DFT results

When tetragonal KIn2ClBr2 [I4/mmm] is calculated with optB86b-vdW, the hole effective mass (harmonic mean over directions) is 0.328 mₑ.

We ran r2SCAN+D3(BJ)-ATM on MgCdSeTe [R3m] and found that its hole effective mass (harmonic mean over directions) is 0.316 mₑ.